crystal & space group & system & method & remark & impurity–vacancy binding energy (positive if attractive) [eV] \\
\hline
RuAl & Pm-3m & K migration by the vacancy mechanism, on Ru's site, paired with a vacancy of Ru & DFT (r2SCAN) & not checked against measurements; may not be converged with the cell's size & 0.70 \\
Ti$_5$Si$_3$ (titanium silicide) & P6$_3$/mcm, No. 193 & vacancy-mediated Ge diffusion, starting from Ge on Ti's site and a vacancy of Ti, whose lowest pair has Ge moved to Si's site & RPBE on r2SCAN geometries & not checked against measurements; the host rearranges differently round the pair and the lone vacancy & 0.25 \\
TiC & Fm-3m & Os migration by the vacancy mechanism, on C's site, paired with a vacancy of C & PBEsol on r2SCAN geometries & not checked against measurements & 0.76 \\
intermetallic NbAl$_3$ & I4/mmm, No. 139 & vacancy-mediated Rh diffusion, on Al's site, paired with a vacancy of Al & optB86b-vdW on r2SCAN geometries & not checked against measurements & -0.24 \\
TaN (tantalum nitride) & P-62m, No. 189 & vacancy-mediated K diffusion, on Ta's site, paired with a vacancy of Ta & optB86b-vdW on r2SCAN geometries & not checked against measurements; may not be converged with the cell's size & 1.01 \\
NbB$_2$ (niobium boride) & P6/mmm, No. 191 & vacancy-mediated Pd diffusion, on Nb's site, paired with a vacancy of Nb & DFT (r2SCAN) & not checked against measurements; the ideal crystal is unstable in this method & 0.15 \\
NbC & Fm-3m & Be migration by the vacancy mechanism, on C's site, paired with a vacancy of C & optB86b-vdW on r2SCAN geometries & not checked against measurements & -0.11 \\
Ti2AlN & P63/mmc & Ge migration by the vacancy mechanism, on Al's site, paired with a vacancy of Al & optB86b-vdW on r2SCAN geometries & not checked against measurements & 0.20 \\
V$_2$AlC (vanadium aluminum carbide) & P6$_3$/mmc, No. 194 & vacancy-mediated Cr diffusion, on Al's site, paired with a vacancy of Al & PBEsol on r2SCAN geometries & not checked against measurements & -0.03 \\
Nb$_2$N (niobium nitride) & P-31m, No. 162 & vacancy-mediated Bi diffusion, on Nb's site, paired with a vacancy of Nb & RPBE on r2SCAN geometries & not checked against measurements; the host rearranges differently round the pair and the lone vacancy & 1.56 \\
W$_2$C (tungsten carbide) & P-31m, No. 162 & vacancy-mediated Y diffusion, on W's site, paired with a vacancy of W & PBEsol on r2SCAN geometries & not checked against measurements & 0.36 \\
Mo$_2$C (molybdenum carbide) & Pbcn, No. 60 & vacancy-mediated Au diffusion, on Mo's site, paired with a vacancy of Mo, axes a < c < b & RPBE on r2SCAN geometries & not checked against measurements & 0.53 \\
intermetallic RhAl & Pm-3m, No. 221 & vacancy-mediated Zn diffusion, on Rh's site, paired with a vacancy of Rh & optB86b-vdW on r2SCAN geometries & not checked against measurements & 0.13 \\
intermetallic OsAl & Pm-3m, No. 221 & vacancy-mediated Sb diffusion, on Al's site, paired with a vacancy of Al & optB86b-vdW on r2SCAN geometries & not checked against measurements; in the lowest pair an atom of Os has filled the Al vacancy and left its own site empty & 0.44 \\
IrAl & Pm-3m & Au migration by the vacancy mechanism, on Al's site, paired with a vacancy of Al & DFT (r2SCAN) & not checked against measurements; the ideal crystal is unstable in this method; may not be converged with the cell's size & -0.23 \\
TaC (tantalum carbide) & Fm-3m, No. 225 & vacancy-mediated Rh diffusion, on Ta's site, paired with a vacancy of Ta & DFT (r2SCAN) & not checked against measurements & 0.34 \\
MoC (molybdenum carbide) & P-6m2, No. 187 & vacancy-mediated Bi diffusion, on C's site, paired with a vacancy of C & DFT (r2SCAN) & not checked against measurements & 0.49 \\
intermetallic AuAl$_2$ & Fm-3m, No. 225 & vacancy-mediated W diffusion, on Al's site, paired with a vacancy of Al & PBEsol on r2SCAN geometries & not checked against measurements & 0.88 \\
intermetallic Ni$_2$Al$_3$ & P-3m1, No. 164 & vacancy-mediated vanadium diffusion, on Al's site, paired with a vacancy of Al & PBEsol on r2SCAN geometries & not checked against measurements & 0.18 \\
MoP & P-6m2 & Fe migration by the vacancy mechanism, on Mo's site, paired with a vacancy of Mo & optB86b-vdW on r2SCAN geometries & not checked against measurements & 0.05 \\
ScAl & Pm-3m & Na migration by the vacancy mechanism, on Sc's site, paired with a vacancy of Sc & DFT (r2SCAN) & not checked against measurements & 0.04 \\
TaSi$_2$ (tantalum silicide) & P6$_2$22, No. 180 & vacancy-mediated Sb diffusion, on Si's site, paired with a vacancy of Si & PBEsol on r2SCAN geometries & not checked against measurements & 0.70 \\
Nb4N3 & I4/mmm & Mg migration by the vacancy mechanism, on Nb's site, paired with a vacancy of Nb & PBEsol on r2SCAN geometries & not checked against measurements & 0.07 \\
RuSi (ruthenium silicide) & Pm-3m, No. 221 & vacancy-mediated Os diffusion, starting from Os on Si's site and a vacancy of Si, whose lowest pair has Os moved to Ru's site & RPBE on r2SCAN geometries & not checked against measurements; may not be converged with the cell's size; the host rearranges differently round the pair and the lone vacancy & 0.59 \\
Ni$_3$Si (nickel silicide) & Pm-3m, No. 221 & vacancy-mediated Li diffusion, on Ni's site, paired with a vacancy of Ni & DFT (r2SCAN) & not checked against measurements & 0.05 \\
Pd$_2$Si (palladium silicide) & P-62m, No. 189 & vacancy-mediated In diffusion, on Pd's site, paired with a vacancy of Pd & RPBE on r2SCAN geometries & not checked against measurements; the host rearranges differently round the pair and the lone vacancy & 0.35 \\
Mo3Si & Pm-3n & Ir migration by the vacancy mechanism, on Mo's site, paired with a vacancy of Mo & RPBE on r2SCAN geometries & not checked against measurements & 0.79 \\
PtAl2 & Fm-3m & Mg migration by the vacancy mechanism, on Al's site, paired with a vacancy of Al & DFT (r2SCAN) & not checked against measurements & 0.07 \\
Ta2AlC & P63/mmc & Ag migration by the vacancy mechanism, on Al's site, paired with a vacancy of Al & PBEsol on r2SCAN geometries & not checked against measurements & -0.10 \\
ZrSi$_2$ (zirconium silicide) & Cmcm, No. 63 & vacancy-mediated Sn diffusion, on Si's site, paired with a vacancy of Si, axes c < a < b & PBEsol on r2SCAN geometries & not checked against measurements & 0.03 \\
Ti$_2$AlC (titanium aluminum carbide) & P6$_3$/mmc, No. 194 & vacancy-mediated Fe diffusion, on Al's site, paired with a vacancy of Al & DFT (r2SCAN) & not checked against measurements & 0.10 \\
IrSi (iridium silicide) & Pnma, No. 62 & vacancy-mediated Bi diffusion, on Si's site, paired with a vacancy of Si, axes b < a < c & optB86b-vdW on r2SCAN geometries & not checked against measurements & 0.66 \\